## K4CrAgAs3 (P21/m)
r²SCAN+rVV10 results
crystal density: 3.32 g/cc
energy relative to competing phases: 35 meV per atom
crystal binding energy relative to isolated atoms: 2.65 eV/atom

## LiAgS (P42/ncm)
r2SCAN meta-GGA results
mean atomic volume: 19 Å^3/atom

## Mn2FeBe3 (C2/m)
r2SCAN meta-GGA results
calculated E_gap: 0.0 eV

## CuFeF6 (P2/c)
r²SCAN+U results
crystal density: 4.08 g/cc
energy relative to competing phases: 0 meV per atom

## NaLiMnS2 (P3m1)
r²SCAN+rVV10 results
maximum local magnetic moment: 4.11 Bohr magnetons
magnetisation μ0M: 0.00 T
energy change from FM to the most stable non-FM ordering: -101 meV per magnetic atom

## NaFeO3 (Pm-3m)
r2SCAN meta-GGA results
magnetic moment per atom: 0.8 μ_B/atom

## Rb3AsTe4 (I-43m)
r²SCAN+rVV10 results
crystal density: 4.31 g/cc
energy relative to competing phases: 71 meV per atom
crystal binding energy relative to isolated atoms: 2.68 eV/atom

## HgHfCl6 (R-3)
r²SCAN+rVV10 results
magnetic moment per atom: 0.0 μ_B/atom

## LiLuIrSb (F-43m)
DFT (PBE) results
crystal density: 11.52 g/cc
energy relative to competing phases: 62 meV per atom
crystal binding energy relative to isolated atoms: 4.68 eV/atom
Fermi-level density of states: 0.01 per eV per atom

## La2SnS4 (I-42d)
r²SCAN+rVV10 results
ΔEf: -1.9 eV/atom

## Sc4CF6 (P42/nmc)
r2SCAN meta-GGA results
calculated Eg (direct): 1.49 eV

## LiMnGe (P63/mmc)
r2SCAN meta-GGA results
magnetic moment per atom: 1.3 μ_B/atom

## monoclinic CaFeO3
PBE0 results
mean atomic volume: 11 Å^3/atom

## ScCrO2(OH)2 (Fdd2)
r2SCAN meta-GGA results
magnetic moment per atom: 0.0 μ_B/atom

## V2TcO6 (C2/m)
r2SCAN meta-GGA results
remark: the magnetic order is undecided
maximum local magnetic moment: 1.56 Bohr magnetons
magnetisation μ0M: 0.63 T
magnitude of the spin polarisation P at the Fermi energy: 100 %
energy change from FM to the most stable non-FM ordering: 4 meV per magnetic atom

## CsSbF6 (P6322)
r2SCAN meta-GGA results
calculated E_gap: 6.6 eV

## Sr2BeTeO6 (Fm-3m)
r2SCAN meta-GGA results
calculated E_gap: 2.5 eV

## BaFe2TeSe2 (Pm)
r²SCAN linear response results
Curie-Weiss temperature from linear response: 391 K

## ScPS4 (P-1)
r²SCAN+rVV10 results
magnetic moment per atom: 0.0 μ_B/atom

## Sr2InTa3O11 (P63/m)
HSE06 hybrid DFT results
calculated E_gap: 5.6 eV

## Na6Ni3Sn7O20 (P-1)
r²SCANh results
calculated E_gap: 3.4 eV

## FeAlCl6 (R3)
r²SCAN+rVV10 results
ΔE for Cl2 release: 2.33 eV per molecule
mass of Cl2 liberated in step 1 per unit mass of starting material: 12.0 %

## fluorite-type RhH2
the RPA on formation and cohesion (on PBE's orbitals) results
E_f (RPA): 0.13 eV/atom
cohesive energy E_coh from ACFDT-RPA: 3.25 eV/atom

## CuO (P42/mmc)
DFT (PBE) results
magnetic moment per atom: 0.0 μ_B/atom

## Cs5AuSn4 (I-4)
DFT (PBE) results
calculated E_gap: 0.7 eV

## Lu3Y2P4 (R-3m)
r²SCAN+rVV10 results
crystal density: 6.62 g/cc
crystal binding energy relative to isolated atoms: 5.67 eV/atom
Fermi-level density of states: 0.361 per eV per atom

## LaTl2 (Cmmm)
r2SCAN meta-GGA results
magnetic moment per atom: 0.0 μ_B/atom

## Li2CaTa2O7 (Cmcm)
r2SCAN meta-GGA results
magnetic moment per atom: 0.0 μ_B/atom

## LiZnN (F-43m)
derived from r²SCAN and from AFQMC on cohesion (with the RPA's size correction) results
AFQMC cohesive energy density: 0.315 eV/Å³

## AlZrGe2N5 (R3m)
r2SCAN meta-GGA results
mean atomic volume: 11 Å^3/atom

## H3PO (R3m)
r²SCAN+D4 results
ΔEf: -0.5 eV/atom

## ZrOs2IrBe2 (Cmmm)
r2SCAN meta-GGA results
ΔEf: -0.3 eV/atom